BaRuZnP(100) (P4/nmm), slab thickness = 4.0 Å
functional: PET-OMAD-S (machine-learned potential)
surface energy: 1.0 J/m²

Pb4CdTe5(100) (C2/m), slab thickness = 3.9 Å
functional: hybrid DFT (HSE06)
surface energy: 0.3 J/m²

RbScHgBr6 (P312)
functional: DFT (r2SCAN)
lattice constant a: 7.121 Å
lattice constant c: 7.568 Å

1T-niobium(IV) sulfide, antimony dopant on a niobium site, site fraction 1/9
functional: r2SCAN+D3(BJ)
substitution energy: 2.9 eV

VCrCl4I2 (C2/m)
functional: HSE12
remark: not the ground state
calculated band gap: 2.3 eV

SrLaAgIn(110) (F-43m), slab thickness = 11.0 Å
functional: hybrid DFT (HSE06)
calculated band gap: 0.0 eV

Cs2K2OsO4(010) (C2/m), slab thickness = 12.8 Å
functional: DFT (r2SCAN)
largest spin moment on one atom: 0.943 μB

Sb3Te2Se2 (C2/m)
functional: HISS
calculated band gap: 0.0 eV

Sc3NiC4(100) (Immm), slab thickness = 5.1 Å
functional: DFT (PBEsol)
calculated band gap: 0.0 eV
experiment: bulk Sc3NiC4 (Immm): band gap 0 eV (a metal, no gap)

Mn2FeGa (P4/mmm), neutral gallium monovacancy, supercell size: 32 atoms
functional: PBEsol+DMFT
largest lasting moment of a d shell in the paramagnet: 2.545 μB
largest instantaneous moment of a d shell: 3.011 μB

LuCo2Ge2 (I4/mmm)
functional: DFT (r2SCAN)
formation energy: -0.5 eV per atom

Sc6Zr2Ag, (10-10) film, about 15 Å thick (on the ordered crystal's own axes), with Y for the outermost Sc
functional: hybrid DFT (HSE06)
work function: 3.5 eV

CoNiB (Fdd2)
functional: DFT (PBEsol)
calculated band gap: 0.0 eV

Sc4CoNi3 (P4/mmm), iron dopant on a nickel site (site 2 of 2), site fraction 1/12
functional: SevenNet-l3i5 (machine-learned potential)
substitution energy: 0.7 eV

Y3PtIn3Sn2 (P-62m), (10-10) surface, 19.5 Å film
functional: DFT (r2SCAN)
density of states within about 0.2 eV of the Fermi level: 0.388 states/eV per atom

Ni4ZnAl3 (P4/mmm), cadmium dopant on an aluminum site (site 1 of 2), site fraction 1/12
functional: r2SCAN+SOC
density of states within about 0.4 eV of the Fermi level: 0.489 states/eV per atom

TaNbW2 (Pmmm), neutral Ta vacancy, 32-atom cell, from the pure elements
functional: DFT (PBEsol)
formation energy: 3.9 eV

TlCrVI6(11-20) (P312), slab thickness = 14.2 Å
functional: DFT (PBEsol)
largest spin moment on one atom: 3.471 μB

Fe6BSi2 (P-62m)
functional: PBEsol+DMFT
largest lasting moment of a d shell in the paramagnet: 1.417 μB
largest instantaneous moment of a d shell: 2.087 μB
mass enhancement of the quasiparticles: 3.139

TiMo3S6Se2 (Pmm2), neutral Mo-on-Ti antisite, 48-atom cell, from the pure elements
functional: MACE-MPA-0 (machine-learned potential)
remark: doubtful: it includes the strain energy of another functional's geometry
formation energy: 0.8 eV

O3-sodium titanium disulfide (R-3m), neutral hydrogen interstitial defect, 28-atom host supercell, chemical potentials taken from the elemental phases
functional: DFT (PBEsol)
formation energy: 1.0 eV

LaYPd4Al2 (P-6m2), gallium dopant on an aluminum site, site fraction 1/8
functional: DFT (r2SCAN)
substitution energy: 0.2 eV

TaNbSi(110) (Fmmm), slab thickness = 4.4 Å
functional: DFT (r2SCAN)
mean distance to the nearest neighbour: 2.549 Å
distance between the film's outermost nuclei: 2.602 Å
shortest distance between two atoms: 2.511 Å

K2NaScF6, (100) thin film, slab thickness of about 12 Å
functional: DFT (PBEsol)
lattice constant a: 5.931 Å
lattice constant b: 8.550 Å
mean distance to the nearest neighbour: 2.123 Å
height between the outermost atoms: 11.11 Å

NiCu2Si (I-4m2), (100) surface, 9.0 Å film
functional: r2SCAN+rVV10
density of states within about 0.2 eV of the Fermi level: 0.384 states/eV per atom

Ra2PbTeO6 (Fm-3m), indium dopant on a lead site, site fraction 1/4
functional: DFT (r2SCAN)
remark: doubtful
substitution energy: 0.3 eV

ScZrTi2P2(100) (I4mm), slab thickness = 5.5 Å
functional: DFT (PBEsol)
surface energy: 2.1 J/m²

BeCdSe2(100) (Pna21), slab thickness = 16.8 Å
functional: hybrid DFT (HSE06)
calculated smallest direct gap: 2.873 eV

Sc4TiO4Se4(100) (C2/m), slab thickness = 6.6 Å
functional: HSE12s
work function: 3.7 eV

La3CSb(10-10) (P63/mmc), slab thickness = 12.1 Å
functional: DFT (r2SCAN)
work function: 3.0 eV

Pt2Ag7 (P-62m)
functional: PET-OMAD-S (machine-learned potential)
shear modulus (Hill average): 32.61 GPa
Young's modulus (Hill average): 90.68 GPa
elastic constant C11: 203.9 GPa
elastic constant C12: 121.6 GPa
elastic constant C13: 89.82 GPa
elastic constant C33: 233.6 GPa

ordered Sn0.25Ge0.75Se0.125S0.375Te0.5 (Pm)
functional: DFT (PBEsol)
volume: 24 Å³ per atom